compound & symmetry & functional & maximum static nonlinear optical coefficient d over all directions for parallel polarisations [pm/V] & zero-frequency second-order non-linear optical coefficient d of the powder [pm/V] \\
\hline
cadmium monosulfide & P6$_{3}$mc & r2SCAN, static, by perturbation theory & 15.75 & 8.88 \\
ordered CuBSe$_{0.5}$S$_{1.5}$ & C2 & r2SCAN, static, by perturbation theory & 14.36 & 8.80 \\